Simulation summary

ordered Ge0.5Si2.5N4 in I-4, neutral hydrogen in an interstitial position (H(i)), 28-atom cell
functional: PBEsol+D3(BJ)
calculated widest gap near the Fermi level: 2.696 eV
calculated gap between filled and empty levels: 0.000 eV

InGaAl2O6 in R3, neutral lithium in an interstitial position (Li(i)), 40-atom cell
functional: DFT-PBEsol
calculated widest gap near the Fermi level: 2.920 eV
calculated gap between filled and empty levels: 0.000 eV

γ-germanium nitride, neutral missing germanium atom (V(Ge)) (4-fold site), 28-atom cell
functional: PBE0@PBE
remark: doubtful
calculated widest gap near the Fermi level: 1.782 eV

antifluorite potassium oxide, fluorine replacing oxygen (F(O)), 1 in 8
functional: DFT-PBEsol
calculated widest gap near the Fermi level: 1.434 eV
calculated gap between filled and empty levels: 0.000 eV

Y4AsO4Cl in P2/m, nitrogen replacing oxygen (N(O)) (site 1 of 2), 12.5% N
functional: DFT-HSE06
remark: doubtful
calculated widest gap near the Fermi level: 1.202 eV
net spin moment of the cell: 0.000 μB
largest spin moment on one atom: 0.000 μB

AlIn3N4 in P-43m, Ge substituting for Al, 1 in 4
functional: DFT-PBEsol
calculated widest gap near the Fermi level: 0.334 eV
calculated gap between filled and empty levels: 0.000 eV

PbZnS2 in R3m, bromine replacing sulfur (Br(S)) (3-fold site), 1 in 14
functional: LAK
calculated widest gap near the Fermi level: 1.520 eV
calculated gap between filled and empty levels: 0.000 eV

HfTi3O8 in Immm, neutral O vacancy (site 1 of 3), 36-atom cell
functional: GFN1-xTB (tight binding)
calculated widest gap near the Fermi level: 1.899 eV
calculated gap between filled and empty levels: 0.000 eV

WMo2S2Se4, neutral missing molybdenum atom (V(Mo)) (next to 4 S and 2 Se) in a sheet, 27-atom cell
functional: DFT-PBE
remark: doubtful: the moment doesn't fit the electron count, so bands are partly filled on this k-mesh
calculated widest gap near the Fermi level: 0.419 eV
calculated gap between filled and empty levels: 0.000 eV

YScTa2O8 in P2
functional: DFT-HSE06
calculated widest gap near the Fermi level: 5.816 eV
calculated gap between filled and empty levels: 5.816 eV

O1-NiO2 in P-3m1, under -0.5% of biaxial strain in the (0001) plane
functional: DFT (LDA)
calculated widest gap near the Fermi level: 0.698 eV
calculated gap between filled and empty levels: 0.698 eV

Hf2ZrTiO8 in Pmm2
functional: PBEsol+U
calculated widest gap near the Fermi level: 2.271 eV
calculated gap between filled and empty levels: 2.271 eV

alpha-cristobalite silica
functional: HSE06@PBE
calculated widest gap near the Fermi level: 7.639 eV
calculated gap between filled and empty levels: 7.639 eV
measured: SiO2 (phase not stated): band gap = 9.0 eV (300 K)

YGaAl4N6 in Cm, lead replacing aluminum (Pb(Al)) (site 2 of 4), 1 in 8
functional: DFT-PBE
calculated widest gap near the Fermi level: 1.137 eV
calculated gap between filled and empty levels: 0.000 eV

Hf2ZrSe6 in P-3m1, neutral antisite zirconium on the hafnium sublattice (Zr(Hf)), 36-atom cell
functional: HSE06@PBE
remark: doubtful: the step to a band edge, which was taken from another method's bands, may not hold here
calculated widest gap near the Fermi level: 0.905 eV
calculated gap between filled and empty levels: 0.905 eV

anatase titanium dioxide
functional: HSEsol
calculated widest gap near the Fermi level: 3.598 eV
calculated gap between filled and empty levels: 3.598 eV
measured: band gap = 3.2 eV (anatase, bulk)